| formula | space group | functional | highest polar longitudinal frequency [cm-1] |
|---|---|---|---|
| Ca7NbSi4O17F | Pc | r2SCAN | 1075 |
| UCaBa<sub>2</sub>O<sub>6</sub> | P2<sub>1</sub>/c | r2SCAN | 659 |
| SrFeSnP<sub>3</sub>O<sub>12</sub> | R-3 | r²SCAN+U and HSE06 | 1244 |
| ZnGaAlTe4 | I-4 | r²SCAN and r²SCAN+rVV10 | 327 |
| CdUO4 | R-3m | r2SCAN | 701 |
| YSr<sub>2</sub>SbO<sub>6</sub> | R-3 | r2SCAN | 733 |
| TlErP2Se6 | P21 | r²SCAN and r²SCAN+rVV10 | 509 |
| ZnSrOSe | P6<sub>3</sub>mc | r2SCAN | 603 |
| VZrKF<sub>7</sub> | Pnna | r²SCAN+U and HSE06 | 608 |
| AsS2 | P21 | r²SCAN and r²SCAN+rVV10 | 493 |
| Rb<sub>4</sub>OBr<sub>2</sub> | I4/mmm | r²SCAN and r²SCAN+rVV10 | 302 |
| CoNiLa<sub>2</sub>O<sub>6</sub> | R-3 | r²SCAN+U and HSE06 | 652 |